Crystal  System  Theory  Remark  Result
GaSe-type Ga2SSe bilayer in AbbA CbbC stacking with the layers facing each other through their S planes, each layer S-Ga-Ga-Se from the interface outward  sites labeled bottom to top, uppercase for anions and lowercase for cations  r²SCAN+rVV10  not checked against measurements; rough, as the fitted sliding curve is poor  interlayer shear mode frequency in the rigid-layer approximation 15.5 cm⁻¹
a bilayer of BiTeCl (Cl-Bi-Te from the bottom) on BiTeCl (Te-Bi-Cl from the bottom) in AbC AbC stacking  sites lettered from the bottom, anions in capitals  rev-vdW-DF2  not checked against measurements  interlayer shear mode frequency in the rigid-layer approximation 14.5 cm⁻¹; interlayer breathing frequency ω_LB in the rigid-layer model 22.5 cm⁻¹